DFT-PBEsol run on ordered Si₀.₇₅Ge₀.₂₅O₂ (space group #148) finished: cell volume per atom = 7.7 Å3/atom
PBEsol+D3(BJ) run on cesium rubidium zinc arsenide CsRbZn₂As₂ (space group #164) finished: cell volume per atom = 27.4 Å3/atom
DFT-PBEsol run on Nb6C2ON3 (space group Cm), -1.2% biaxial strain in the (001) plane finished: cell volume per atom = 11.3 Å3/atom
HISS+SOC run on Ag₂Au₂O₄PbSn (space group #5) finished: cell volume per atom = 17.5 Å3/atom
N12 run on lead tin telluride PbSn₂Te₃ (space group #164) finished: cell volume per atom = 32.4 Å3/atom
Stillinger-Weber (force field) run on Cd₃Hg₃S₂Se₄ (space group #1) finished: cell volume per atom = 26.9 Å3/atom
DFT-r2SCAN run on Zr3GaC (space group Pm-3m) finished: cell volume per atom = 18.2 Å3/atom
MACE-MPA-0 (machine-learned potential) run on lutetium zirconium palladium antimonide LuZrPd₂Sb₂ (space group #164) finished: cell volume per atom = 20.7 Å3/atom
HSE03 run on Y4RuCo (space group I422) finished: cell volume per atom = 23.9 Å3/atom
DFT-r2SCAN run on Ag-Zn-Ga compound AgZn₂Ga (space group #160) finished: cell volume per atom = 15.8 Å3/atom
DFT-r2SCAN run on Hg₂S₃SeZn₂ (space group #156) finished: cell volume per atom = 23.4 Å3/atom
vdW-DF-cx run on ScVF6 (space group Fm-3m) finished: cell volume per atom = 15.3 Å3/atom